AgAsNP (C2), C2 order with 36% unlike pairs
functional: r2SCAN meta-GGA
formation energy from the elements: 0.09 eV per atom

S5SeTiZr2 (Cm)
functional: r²SCAN+rVV10
median optical transition energy E_med: 3.189 eV

CH3Cl (Cmc21), at 6 GPa
functional: DFT-LDA
cell volume per atom: 8.1 Å³/atom

AsMn2Rh3 (P-3m1), on the lattice of Mn2Rh3Sb
functional: vdW-DF-C09
total magnetic moment per atom: 1.61 μB/atom

Ag2Ta6TiV3 (I4mm)
functional: r2SCAN meta-GGA
cell volume per atom: 16.6 Å³/atom

C10H12Br2CuN4O2 (P-1), at 2 GPa
functional: r²SCAN+D3(BJ)
first-shell Cu bond distance (max.): 2.003 Å
volume change: -9.983 %

BaVCoP2 (I-4m2)
functional: r2SCAN meta-GGA
DOS near EF (about ±0.2 eV): 0.567 states/eV per atom
spin polarisation of the electronic states near the Fermi level: -37.60 %
largest local magnetic moment (spin contribution): 1.336 Bohr magnetons

Nb5Ru (P4/mmm), +2% biaxial strain in the (001) plane
functional: WC
calculated bandgap energy: 0.00 eV